Calculated properties

Compound & Symmetry & System & Functional & Remark & Result \\
\hline
orthorhombic TiSi2 & Fddd, no. 70 & free-standing [010] NW (diameter 1.32 nm), bulk lattice parameters ordered a < b < c, periodic unit Ti27Si54 with 81 atoms & PBEsol on rescaled r²SCAN geometries & partly reconstructed from the ideal cut & density of states at the Fermi level 0.486 states/(eV atom) \\
hexagonal Al3Ir & P63/mmc, no. 194 & aluminum atoms randomly occupying iridium lattice sites, c = 6.2/100 per lattice site, or 25% relative to Ir sites only & r²SCAN on PBEsol geometries & the perfect host distorts too; the lattice partly rebuilt itself on relaxing; a cell changed shape, which a film might not allow & density of states at the Fermi level 0.26 states/(eV atom) \\
orthorhombic IrSi & Pnma, no. 62 & free-standing [001] NW (diameter 0.59 nm), 12-atom Ir6Si6 repeat unit & PBEsol on rescaled r²SCAN geometries & partly reconstructed from the ideal cut; its moments gain little, and may vanish with more k-points & density of states at the Fermi level 0.403 states/(eV atom) \\
orthorhombic NiSi & Pnma, no. 62 & freestanding (010) thin film (t = 0.17 nm), 1 monolayer & RPBE on rescaled r²SCAN geometries & as cut, the layer is separate chains rather than a bonded sheet; partly reconstructed from the ideal cut & density of states at the Fermi level 0.627 states/(eV atom) \\
cubic RuSi & Pm-3m, no. 221 & atomic site-swapping disorder, S_LRO = 0.91, versus 1 for the ordered crystal and 0 for random site occupancy & PBEsol & - & density of states at the Fermi level 0.23 states/(eV atom); energy above the perfect crystal 0.129 eV/atom \\
Mo & Im-3m & free-standing 1.18 nm thick (111) film, 13 atomic layers & PBEsol + non-self-consistent spin-orbit coupling on rescaled r²SCAN geometries & - & density of states at the Fermi level 0.655 states/(eV atom) \\
tetragonal MoSi2 & I4/mmm, no. 139 & free-standing [001] NW (diameter 1.02 nm), 48-atom Mo16Si32 repeat unit & PBEsol + non-self-consistent spin-orbit coupling on rescaled r²SCAN geometries & - & density of states at the Fermi level 0.394 states/(eV atom) \\
NiSi2 & Fm-3m & free-standing 3.05 nm thick (110) film, 16 atomic layers & RPBE on rescaled r²SCAN geometries & - & density of states at the Fermi level 0.272 states/(eV atom) \\
WSi2 & I4/mmm & free-standing 1.26 nm diameter [110] nanowire, 42 atoms per repeat, as W14Si28 & r2SCAN & magnetic here, unlike the bulk, perhaps spuriously; functionals differ widely on its moments; its moments gain little, and may vanish with more k-points & density of states at the Fermi level 0.317 states/(eV atom) \\
tetragonal W2N & I41/amd, no. 141 & random distribution of tungsten vacancies, c = 6.2/100 per lattice site, or 9% relative to W sites only & LDA on PBEsol geometries & - & density of states at the Fermi level 0.41 states/(eV atom) \\
NbAs & I41md & free-standing 0.69 nm thick (100) film, 4 atomic layers, with 2.4 H atoms/nm² adsorbed in an ordered layer on the top face & PBEsol on rescaled r²SCAN geometries & a slightly lower magnetic state may exist & density of states at the Fermi level (per atom of the conductor) 0.755 states/(eV atom) \\
Al3Ni & Pnma & antisite disorder, long-range order parameter 0.75, where 1 is ordered and 0 random & LDA on PBEsol geometries & - & density of states at the Fermi level 0.33 states/(eV atom); energy above the perfect crystal 0.115 eV/atom \\
tetragonal NbP & I41md, no. 109 & freestanding (112) thin film (t = 1.09 nm), 10-atomic-layer slab, asymmetrically terminated, topmost layer Nb & r2SCAN & magnetic here, unlike the bulk, perhaps spuriously; functionals differ widely on its moments & density of states at the Fermi level 0.557 states/(eV atom) \\
hexagonal TaN & P-6m2, no. 187 & free-standing [0001] NW (diameter 0.44 nm), 4-atom Ta2N2 repeat unit & RPBE on rescaled r²SCAN geometries & - & density of states at the Fermi level 0.480 states/(eV atom) \\
cubic HfN & Fm-3m, no. 225 & hydrogen atoms randomly occupying nitrogen lattice sites, c = 12.0/100 per lattice site, or 24% relative to N sites only & PBEsol & - & density of states at the Fermi level 0.30 states/(eV atom) \\
cubic NiAl & Pm-3m, no. 221 & nitrogen atoms inserted at random interstitial positions, c = 11.8/100 per lattice site & LDA on PBEsol geometries & - & density of states at the Fermi level 0.35 states/(eV atom) \\
cubic Nb & Im-3m, no. 229 & freestanding (111) thin film (t = 0.67 nm), 7 ML thick & r2SCAN & magnetic here, unlike the bulk, perhaps spuriously; functionals differ widely on its moments & density of states at the Fermi level 0.810 states/(eV atom) \\
hexagonal Al5W & P6322, no. 182 & aluminum atoms randomly occupying tungsten lattice sites, c = 6.2/100 per lattice site, or 38% relative to W sites only & PBEsol & - & density of states at the Fermi level 0.36 states/(eV atom) \\
cubic Al & Fm-3m, no. 225 & hydrogen atoms inserted at random interstitial positions, c = 2.9/100 per lattice site & PBEsol & - & density of states at the Fermi level 0.40 states/(eV atom) \\
CoSi & P213 & randomly placed Si atoms on Co sites, 3.1 per 100 lattice sites, or 6% of the Co sites & PBEsol & - & density of states at the Fermi level 0.39 states/(eV atom) \\
cubic CoSi2 & Fm-3m, no. 225 & freestanding (110) thin film (t = 0.75 nm), 4 atomic layers thick, top surface covered by an ordered chlorine overlayer at 5 atoms nm⁻² & PBEsol on rescaled r²SCAN geometries & - & density of states at the Fermi level (per atom of the conductor) 0.583 states/(eV atom) \\
non-crystalline Al3Ta & - & melt-and-quench method & LDA on PBEsol geometries & a learned potential made the glass & density of states at the Fermi level 0.46 states/(eV atom); energy above the I4/mmm crystal 0.283 eV/atom \\
tetragonal Al3Ti & I4/mmm, no. 139 & free-standing [100] NW (diameter 0.46 nm), D022 structure, 4 atoms per repeat, as Al3Ti & RPBE on rescaled r²SCAN geometries & functionals differ widely on its moments & density of states at the Fermi level 0.940 states/(eV atom) \\
non-crystalline Ru20Si80 & - & melt-and-quench method & PBEsol & not fully relaxed; a learned potential made the glass & density of states at the Fermi level 0.27 states/(eV atom) \\